First-principles data

crystal  symmetry  theory  remark  result  expt.
NaGdNiH$_6$  No. 216  r2SCAN  -  maximum on-site magnetic moment 6.92 Bohr magnetons; magnetisation μ$_{0M}$ 0.00 T; Fermi-level spin polarization magnitude 0.0 %; energy gain of the FM state over the most stable alternative spin configuration -60 meV per magnetic atom  -
TaVH$_4$  No. 156  r2SCAN  -  maximum on-site magnetic moment 0.79 Bohr magnetons; magnetisation μ$_{0M}$ 0.00 T; Fermi-level spin polarization magnitude 0.0 %; energy gain of the FM state over the most stable alternative spin configuration -15 meV per magnetic atom  -
VMoFe  No. 107  r2SCAN  -  maximum on-site magnetic moment 2.59 Bohr magnetons; magnetisation μ$_{0M}$ 0.00 T; Fermi-level spin polarization magnitude 0.0 %; energy gain of the FM state over the most stable alternative spin configuration -31 meV per magnetic atom  -
V6FeIr  Pm-3  r2SCAN  -  maximum on-site magnetic moment 1.97 Bohr magnetons; magnetisation μ$_{0M}$ 0.00 T; Fermi-level spin polarization magnitude 0.0 %; energy gain of the FM state over the most stable alternative spin configuration -70 meV per magnetic atom  -
ZrCrSi  No. 62  r2SCAN  -  maximum on-site magnetic moment 2.72 Bohr magnetons; magnetisation μ$_{0M}$ 0.00 T; Fermi-level spin polarization magnitude 0.0 %; energy gain of the FM state over the most stable alternative spin configuration -217 meV per magnetic atom  -
NbFeRu$_2$  No. 123  r2SCAN  -  maximum on-site magnetic moment 3.44 Bohr magnetons; magnetisation μ$_{0M}$ 0.00 T; Fermi-level spin polarization magnitude 0.0 %; energy gain of the FM state over the most stable alternative spin configuration -6 meV per magnetic atom  -
SmHg$_2$  No. 191  r2SCAN  4f moments left out; the magnetic order is undecided  maximum on-site magnetic moment 0.12 Bohr magnetons; magnetisation μ$_{0M}$ 0.03 T; Fermi-level spin polarization magnitude 24 %; energy gain of the FM state over the most stable alternative spin configuration 4 meV per magnetic atom  -
LuCo2Be3  P6/mmm  r2SCAN  -  maximum on-site magnetic moment 1.01 Bohr magnetons; magnetisation μ$_{0M}$ 0.00 T; Fermi-level spin polarization magnitude 0.0 %; energy gain of the FM state over the most stable alternative spin configuration -16 meV per magnetic atom  -
AgOsO$_3$  No. 227  r2SCAN  -  maximum on-site magnetic moment 1.08 Bohr magnetons; magnetisation μ$_{0M}$ 0.00 T; Fermi-level spin polarization magnitude 0.0 %; energy gain of the FM state over the most stable alternative spin configuration -162 meV per magnetic atom  -
V3RhH  Ama2  r2SCAN+rVV10  the magnetic order is undecided  maximum on-site magnetic moment 0.38 Bohr magnetons; magnetisation μ$_{0M}$ 0.00 T; Fermi-level spin polarization magnitude 0.0 %; energy gain of the FM state over the most stable alternative spin configuration -4 meV per magnetic atom  -
CaMnHgP2  P21/m  r2SCAN+rVV10  -  maximum on-site magnetic moment 3.86 Bohr magnetons; magnetisation μ$_{0M}$ 0.00 T; energy gain of the FM state over the most stable alternative spin configuration -293.6 meV per magnetic atom  -
LiMgOsH$_6$  No. 115  r2SCAN  the magnetic order is undecided  maximum on-site magnetic moment 0.29 Bohr magnetons; magnetisation μ$_{0M}$ 0.00 T; Fermi-level spin polarization magnitude 0.0 %; energy gain of the FM state over the most stable alternative spin configuration -1 meV per magnetic atom  -
CsTc$_2$As$_2$  No. 139  r2SCAN  the magnetic order is undecided  maximum on-site magnetic moment 0.53 Bohr magnetons; magnetisation μ$_{0M}$ 0.11 T; Fermi-level spin polarization magnitude 3 %; energy gain of the FM state over the most stable alternative spin configuration 0.0 meV per magnetic atom  -
LiCrS$_2$  No. 141  r2SCAN  -  maximum on-site magnetic moment 2.74 Bohr magnetons; magnetisation μ$_{0M}$ 0.00 T; energy gain of the FM state over the most stable alternative spin configuration -7 meV per magnetic atom  LiCrS2 (phase not stated): ordered moment 2.26 μB (for Cr, 4.2 K)
CaMn$_2$AsP  No. 11  r2SCAN+rVV10  -  maximum on-site magnetic moment 3.96 Bohr magnetons; magnetisation μ$_{0M}$ 0.00 T; energy gain of the FM state over the most stable alternative spin configuration -378 meV per magnetic atom  -
NaCl-type manganese mononitride  -  r2SCAN  -  maximum on-site magnetic moment 3.30 Bohr magnetons; magnetisation μ$_{0M}$ 0.00 T; Fermi-level spin polarization magnitude 0.0 %; energy gain of the FM state over the most stable alternative spin configuration -121 meV per magnetic atom  MnN (θ, tetragonally distorted rocksalt, I4/mmm): ordered moment 3.3 μB (for Mn, 298 K, neutron powder diffraction)